DFT-r2SCAN predicts that CoMgNaH6 in P3m1 has an average volume per atom of 12.6 A^3/atom.

r²SCAN+rVV10, from the Fermi surface gives SrPtSn in Pnma a directionally averaged Drude plasma energy of 3.46 eV.

r²SCAN+rVV10 predicts that KRbSe3 in Cmc2_1 has a net magnetic moment μ of 0.00 μB/atom.

DFT-r2SCAN predicts that LaTaON2 (lanthanum tantalum oxynitride) in C2 has a high-frequency dielectric constant ε∞ of 8.94, a lowest optic-mode frequency ω_opt,min of -73 1/cm, a maximum zone-center phonon frequency with LO-TO splitting of 975 1/cm, a largest principal refractive index of 3.11 and a largest principal Born effective charge of Ta of 8.85 e.